Simulation summary

| formula | symmetry | case | theory | remark | result |
|---|---|---|---|---|---|
| Al2VO5 | Pnnm | double counting: following, bands: pbesol, kelvin: 600 | PBEsol+DMFT at 600 K, paramagnetic | - | theoretical energy gap of the paramagnetic state from dynamical mean-field theory 0.41 eV; largest long-lived local moment of the paramagnet along a single axis from dynamical mean-field theory 0.99 Bohr magnetons; maximum DMFT instantaneous local moment √⟨m_z²⟩ 1.55 Bohr magnetons |
| MgMnF₅ | C2/c, no. 15 | double counting: following, bands: pbesol, kelvin: 600 | PBEsol+DMFT at 600 K, paramagnetic | - | theoretical energy gap of the paramagnetic state from dynamical mean-field theory 2.86 eV; largest long-lived local moment of the paramagnet along a single axis from dynamical mean-field theory 3.91 Bohr magnetons; maximum DMFT instantaneous local moment √⟨m_z²⟩ 3.96 Bohr magnetons |
| Cu₂VO₅ | P2₁/c, no. 14 | double counting: following, bands: r2scan, kelvin: 600 | r2SCAN+DMFT at 600 K, paramagnetic | - | theoretical energy gap of the paramagnetic state from dynamical mean-field theory 0.0 eV; largest long-lived local moment of the paramagnet along a single axis from dynamical mean-field theory 0.60 Bohr magnetons; maximum DMFT instantaneous local moment √⟨m_z²⟩ 0.91 Bohr magnetons |
| ZrV₃O₉ | C2, no. 5 | double counting: following, bands: pbesol, kelvin: 600 | PBEsol+DMFT at 600 K, paramagnetic | - | theoretical energy gap of the paramagnetic state from dynamical mean-field theory 1.06 eV; largest long-lived local moment of the paramagnet along a single axis from dynamical mean-field theory 0.97 Bohr magnetons; maximum DMFT instantaneous local moment √⟨m_z²⟩ 1.61 Bohr magnetons |
| Mn₂CrSbO₆ | R3, no. 146 | double counting: following, bands: pbesol, kelvin: 600 | PBEsol+DMFT at 600 K, paramagnetic | - | theoretical energy gap of the paramagnetic state from dynamical mean-field theory 2.59 eV; largest long-lived local moment of the paramagnet along a single axis from dynamical mean-field theory 4.85 Bohr magnetons; maximum DMFT instantaneous local moment √⟨m_z²⟩ 4.86 Bohr magnetons |
| NiFe2O4 | P4122 | double counting: following, bands: pbesol, kelvin: 600 | PBEsol+DMFT at 600 K, paramagnetic | - | theoretical energy gap of the paramagnetic state from dynamical mean-field theory 4.29 eV; largest long-lived local moment of the paramagnet along a single axis from dynamical mean-field theory 4.73 Bohr magnetons; maximum DMFT instantaneous local moment √⟨m_z²⟩ 4.76 Bohr magnetons |
| BaMn₂O₄ | Pbcn, no. 60 | double counting: following, bands: pbesol, kelvin: 600 | PBEsol+DMFT at 600 K, paramagnetic | - | theoretical energy gap of the paramagnetic state from dynamical mean-field theory 2.33 eV; largest long-lived local moment of the paramagnet along a single axis from dynamical mean-field theory 3.88 Bohr magnetons; maximum DMFT instantaneous local moment √⟨m_z²⟩ 3.96 Bohr magnetons |
| LiFe2F6 | P42nm | - | PBEsol+DMFT at 600 K, paramagnetic | probably too wide | theoretical energy gap of the paramagnetic state from dynamical mean-field theory 5.5 eV |
| HfV2O6 | Pbcn | double counting: following, bands: pbesol, kelvin: 600 | PBEsol+DMFT at 600 K, paramagnetic | - | theoretical energy gap of the paramagnetic state from dynamical mean-field theory 0.0 eV; largest long-lived local moment of the paramagnet along a single axis from dynamical mean-field theory 0.97 Bohr magnetons; maximum DMFT instantaneous local moment √⟨m_z²⟩ 1.55 Bohr magnetons |
| Mg4VO5 | C2/m | double counting: following, bands: pbesol, kelvin: 600 | PBEsol+DMFT at 600 K, paramagnetic | - | theoretical energy gap of the paramagnetic state from dynamical mean-field theory 3.06 eV; largest long-lived local moment of the paramagnet along a single axis from dynamical mean-field theory 2.91 Bohr magnetons; maximum DMFT instantaneous local moment √⟨m_z²⟩ 2.98 Bohr magnetons |
| MnVO₄ | Cmcm, no. 63 | double counting: following, bands: pbesol, kelvin: 600 | PBEsol+DMFT at 600 K, paramagnetic | - | theoretical energy gap of the paramagnetic state from dynamical mean-field theory 1.0 eV; largest long-lived local moment of the paramagnet along a single axis from dynamical mean-field theory 3.85 Bohr magnetons; maximum DMFT instantaneous local moment √⟨m_z²⟩ 3.94 Bohr magnetons |
| MnSn(PO₄)₂ | C2/m, no. 12 | double counting: following, bands: pbesol, kelvin: 600 | PBEsol+DMFT at 600 K, paramagnetic | - | theoretical energy gap of the paramagnetic state from dynamical mean-field theory 3.46 eV; largest long-lived local moment of the paramagnet along a single axis from dynamical mean-field theory 4.87 Bohr magnetons; maximum DMFT instantaneous local moment √⟨m_z²⟩ 4.88 Bohr magnetons |